Computed values

| compound | space group | theory | result |
|---|---|---|---|
| V2Si | No. 62 | DFT-r2SCAN | bare Drude plasma energy 3.29 eV; minimum unscreened plasma energy over polarizations 2.83 eV; energy of the lowest-lying plasmon 21.21 eV; solar absorptance of an opaque sample 42 %; luminous transmittance of a 10 nm thick film 18 %; spectral width of the hyperbolic regime 0.00 eV |
| La2Pd3AgGa4 | P-4m2 | DFT-r2SCAN | bare Drude plasma energy 4.49 eV; minimum unscreened plasma energy over polarizations 3.31 eV; energy of the lowest-lying plasmon 12.42 eV; Q_LSP (−ε′/ε″) at 633 nm 0.67; solar absorptance of an opaque sample 34 %; luminous transmittance of a 10 nm thick film 36 % |
| RhAu3Zn7 | Cmcm | DFT-r2SCAN | bare Drude plasma energy 5.81 eV; minimum unscreened plasma energy over polarizations 5.54 eV; energy of the lowest-lying plasmon 11.69 eV; Q_LSP (−ε′/ε″) at 633 nm 0.95; solar absorptance of an opaque sample 25 %; luminous transmittance of a 10 nm thick film 26 % |
| SrCaAuAl | No. 38 | DFT-r2SCAN | bare Drude plasma energy 4.33 eV; minimum unscreened plasma energy over polarizations 2.63 eV; energy of the lowest-lying plasmon 9.22 eV; Q_LSP (−ε′/ε″) at 633 nm 0.96; solar absorptance of an opaque sample 35 %; luminous transmittance of a 10 nm thick film 49 % |